1. LaYSn<sub>2</sub> (Amm2): WC N(E) within ~0.2 eV of E<sub>F</sub> 0.717 states/eV per atom, mean carrier speed at the Fermi energy 3.472 10⁵ m/s